First-principles data

Within r2SCAN ΔSCF on r2SCAN+rVV10 geometries, a surface Ir atom (bonded to H and 9 Ir, and to Si of the adsorbate; 1.1 Å below the adsorbate-free surface's top heavy atom; one of 2 alike) beside reacted SiH3(NiPr2) (split into C6H14NSi (on Ir and O), 2 × H (on Ir) and OH (with O from the slab, with no bond to the surface)) on Ir(111) with one fcc-bound O atom per four top-layer Ir atoms (2×2 periodicity) (adsorbed at a surface density of 0.98 × 10¹⁴ per cm²) (remark: its lab check passed, but had no case like this; other products may be lower) is found to have a core-level Ir 4f7/2 binding energy (from the Fermi level, calibrated to one measured line) of 60.65 eV, a core-level Ir 4f7/2 binding-energy shift (relative to the substrate's own line) of -0.16 eV, an initial-state part of the Ir 4f7/2 shift (relative to the substrate's own line) of -0.45 eV and a final-state (screening) part of the Ir 4f7/2 shift (relative to the substrate's own line) of 0.29 eV.